HSE06 gives NaNO3 (R3m, no. 160) a calculated least direct gap of 4.67 eV. vdW-DF3-opt2 gives LiI·H2O (Pmm2) a density of 3.24 g/cm³ and an energy above competing phases of 34 meV/atom. In the lab, LiI(H2O) (phase not stated) shows a density of 3.13 g/cm³. PBEsol gives Hf2Zr3Ir3H (P63/mcm, no. 193) a mean linear thermal expansion at 300 K in the full quasi-harmonic approximation by PBEsol of 10.3 10⁻⁶/K and a share of the other modes' expansion at 300 K that stiffening modes cancel, by PBEsol of 0.0 %. r²SCAN gives IrAsSe (Pmn21, no. 31) a density of 10.42 g/cm³, an energy above competing phases of 27 meV/atom and a cohesive energy of 4.76 eV/atom. As measured, IrAsSe (pyrite type, Pa-3) has a density of 10.97 g/cm³ (298 K, X-ray density). r²SCAN predicts that TaH2 (P63mc) has a net magnetic moment of 0.00 μB per atom. r²SCAN gives NiBi3 (Pnma) a net magnetic moment of 0.00 μB per atom. r2SCAN+rVV10 gives Nb4Mo3Pd (Im-3m, no. 229) a net magnetic moment of 0.00 μB per atom. HSE06 gives Cd2Sb3I (C2/c, no. 15) a calculated least direct gap of 1.66 eV. r²SCAN gives Cs2Au2Cl5 (Cmmm, no. 65) a spin polarisation of the current, negative for the minority spin of 0.0 %, a lowest plasma frequency of any direction of 0.16 eV, a highest plasma frequency in r2SCAN of 3.52 eV, a resistivity times mean free path of 112.1 10⁻¹⁶ Ω m², a resistivity times mean free path, along the best axis of 38.9 10⁻¹⁶ Ω m² and a root-mean-square Fermi velocity of 9.81 10⁵ m/s. r2SCAN, from the optical spectrum predicts that Ca3Pd7B2 (R-3m, no. 166) has a plasma energy of the free electrons of 3.05 eV. the Bethe-Salpeter equation (on r2SCAN's bands) predicts that GeICl (P3m1, no. 156) has a binding energy of the lowest singlet exciton by the Bethe-Salpeter equation of 0.187 eV. r²SCAN gives Re4MnC2 (P-3m1) a density of 16.25 g/cm³, an energy above competing phases of 144 meV/atom, a cohesive energy of 6.88 eV/atom and a states at Fermi level of 0.46 per eV per atom. r2SCAN+rVV10 predicts that BaSrTh2N4 (P-6m2, no. 187) (gap: HSE06, wavelength: 589, thickness: 500) has a calculated Kane energy of the transition across the least direct gap of 0.28 eV. r²SCAN predicts that Y2Zr3O9 (P1) has a volume of 12.6 Å³ per atom. HSE06 gives TlReO4 (I41/a, no. 88) a calculated least direct gap of 4.12 eV. the Bethe-Salpeter equation for an X-ray absorption spectrum (on r2SCAN's bands) gives LiBH4 (F-43m) a cross-section at the first peak of the Li K edge by the Bethe-Salpeter equation of 28.4 Mb. HSE06 predicts that C2Cl6 (R-3) has a calculated least direct gap of 6.11 eV. HSE06 gives Rb2ZnTe2 (Pmmn, no. 59) a calculated band gap of 1.62 eV. PBEsol, for the best-conducting or the mean polarisation gives Y3Pd2Pt4In3 (P-3m1, no. 164) (wavelength: 633, thickness: 10) (remark: above a zero of ε1 at 2.45 eV that is too damped to count) an energy of the lowest plasmon for the best-conducting or the mean polarisation of 11.87 eV. r²SCAN gives Sc2Hf3Ti7N12 (Cmmm) a least plasma energy over polarisations of 4.82 eV, a share of sunlight that a flat surface absorbs of 27 %, a plasmonic quality −ε1/ε2 at 633 nm of 3.01, a reflectance at 633 nm of 82 %, a contrast of the reflectance between polarisations at 633 nm of 9 points and a ratio of the second-greatest to the greatest of the three principal plasma energies of 0.71. PBE gives La2RuON2 (Imm2, no. 44) a formation energy of -1.51 eV per atom. r²SCAN predicts that NbP3O10 (P1, no. 1) has a density of 2.94 g/cm³ and a cohesive energy of 5.60 eV/atom. r2SCAN+rVV10 predicts that Sn3SiS2F6 (P31m, no. 157) has a volume of 17.5 Å³ per atom. PBE predicts that KMg4As3 (R-3m, no. 166) has a density of 2.91 g/cm³, an energy above competing phases of 11 meV/atom and a cohesive energy of 2.62 eV/atom.